Calculated properties

| Formula | Symmetry | Case | Method | Remark | Result |
|---|---|---|---|---|---|
| reaction AlF* + H* → Al* + HF* on Al/Ir-terminated IrAl(110) | - | - | optB88-vdW//rev-vdW-DF2 | the same calculation in rev-vdW-DF2 missed its lab check; no saddle was found on the path; the top lies below the separated reactants or products | energy of the highest point on the proposed path relative to the reactants adsorbed separately 2.56 eV |
| elementary step cyclo[CH2CH2CHCHCH2CHCHCH]* → cyclo[CH2CHCHCHCH2CHCHCH]* + H* over Si-terminated PtSi(011) (lattice parameters b < a < c) | - | - | rev-vdW-DF2 | this method missed its lab check; the surface itself rearranges | activation energy (Ea) relative to the adsorbed reactant state 0.88 eV |
| gas-phase reaction e + TiH2Cl2 → TiHCl2 + H⁺ + 2e | - | - | B2GP-PLYP-D3(BJ)//ωB97X-D3(BJ) | not checked against measurements | minimum energy thermochemically required for the reaction at 0 K 15.78 eV |
| oxygen vacancy in amorphous InGaZnO4 (cooling rate 270 K/ps) | - | number of atoms: 168, sample index: 2 | HISS + transition-state theory with r2SCAN prefactors | a learned potential made the glass; not checked against measurements; corrected for the glass's own relaxation | log10(D [cm²/s]) (q = +2, T = 100 °C) -26.8; log10(D [cm²/s]) (q = +2, T = 200 °C) -21.0; log10(D [cm²/s]) (q = +2, T = 300 °C) -17.2; log10(D [cm²/s]) (q = +2, T = 400 °C) -14.4 |
| tantalum nitride | #187 | interstitial Ti | optB86b-vdW on r2SCAN geometries | not checked against measurements | solution energy of Ti relative to bulk Ti 10.65 eV |
| gaseous Ru(mmp)3 | - | mmp: 1-methoxy-2-methyl-2-propoxo | ωB97M-V//PBE0-D3(BJ) | - | ground-state spin multiplicity (2S+1) 2 |
| c-boron nitride | - | O-for-N substitution, charge 0, spin 1/2, about Td symmetry, nucleus: O with 4 B at 1.65 Å, part of the defect, 1.65 Å from the atom with the most spin | DD-PBE0 on HSE06 geometries | this charge is never the stable one; may not be the lowest state of this charge; not fully relaxed; the cell is far too small for this state | isotropic part of the ¹⁷O hyperfine tensor -192 MHz; A_dip(¹⁷O) (A∥ = A_iso + 2A_dip) 0.00 MHz; CQ(¹⁷O) 0.00 MHz; net unpaired spin inside the atomic Voronoi polyhedron 0.019 electrons |
| the gas-phase protolysis Al(CH3)2Cl + HCl → Al(CH3)Cl2 + CH4 | - | - | CCSD(T)//ωB97X-D3(BJ) | the same calculation in ωB97M-V missed its lab check on activation energies | activation enthalpy at 298 K relative to the separated reactants on the singlet surface 11.6 kJ/mol |
| copper | #225 | atomic Cl adsorbate on the (111)-oriented surface, fcc-site Cl* at the step with bonds to 2 Cu(edge) and 1 Cu(terrace), 1 Cl* per 7.6 Å of close-packed B step (triangular microfacet), unreconstructed vicinal (332), 11.7 Å terraces | DFT-PBEsol | - | height relative to the unrelaxed step edge 1.72 Å; Δx from the unrelaxed step edge (+x towards the lower terrace) -0.45 Å; closest Cl-Cu contact 2.27 Å |
| decomposition of surface-bound CH3NH2 to surface-bound CH3 and NH2 on silicon-terminated NiSi2(111) | - | - | rev-vdW-DF2 | this method missed its lab check | activation energy (Ea) relative to the adsorbed reactant state 1.76 eV; apparent activation energy relative to the gas-phase reactant 0.68 eV |
| pair of neutral Si and Cr atoms in vacuum | - | most stable electronic state found within the spin-unrestricted approach | scalar-relativistic r2SCAN | - | Nα − Nβ at R = 0.15 Å 0.00; Nα − Nβ at R = 0.2 Å 0.00; Nα − Nβ at R = 0.25 Å 0.00; Nα − Nβ at R = 0.3 Å 2; Nα − Nβ at R = 0.35 Å 0.00; Nα − Nβ at R = 0.4 Å 0.00 |
| RuCp2 adsorbed on bare β-Si3N4(0001) | - | molecular adsorbate, areal density 0.67 nm⁻² | r2SCAN+rVV10 | not checked against measurements; partly dissociated, with a bond stretched by over 18%; the surface is metastable, as it has a lower form | E_slab+ads − E_slab − E_ads,free -2.57 eV |
| molecule of O2 occupying an interstice in an amorphous oxide of In and Zn in the atomic ratio 1:3 | - | charge -2, as a peroxide ion, with O bonded to Zn at 1.97 Å, Zn at 2.08 Å, and O bonded to Zn at 1.92 Å, Zn at 2.25 Å, Zn at 2.41 Å, Zn at 2.43 Å | DFT-r2SCAN | a learned potential made the glass; in a larger cell the conduction band may take its electrons | bond distance R_O–O 1.483 Å; harmonic frequency of the defect's highest localized mode with the host clamped 841 1/cm; mean q_Bader of that O -0.71 e |
| dried amorphous SiO2, with strained, exposed Si and 1.4 free OH per nm² | - | C atom (bonded to 3 H and N; C-N 1.45 Å; one of 3 alike) of intact adsorbed Hf(NEtMe)4, coverage 0.69 per nm² | PBEsol ΔSCF on r2SCAN+rVV10 geometries | its lab check passed, but had no case like this; one small patch, and a learned potential made the glass; the surface is metastable, as it has a lower form; at best metastable, as a reacted form is lower | EB(C 1s) (adsorbate-free surface E_vac = 0, calibrated to one experimental line) 291.06 eV |
| gas-phase dissociative electron attachment e⁻ + SiMe2Cl → SiMe2 + Cl⁻ | - | - | ωB97M-V//ωB97X-D3(BJ) | not checked against measurements | minimum energy thermochemically required for the reaction at 0 K 0.11 eV |
| reaction Cl2* → 2 Cl* on Si-terminated NbSi2(10-12) | - | - | rev-vdW-DF2 | this method missed its lab check; no saddle, as the path falls straight to the products; a reactant or product has no intact minimum | peak energy of the proposed reaction pathway with respect to the gaseous reactant -0.70 eV |